Calculated properties

Calculations on substitutional O at the B site with an adjacent H adatom in a freestanding h-BN monolayer with HSE06 (remark: the conduction band edge is a weakly bound state; such values missed their lab check) yield a transition level below conduction band (-1/-2) of -0.86 eV.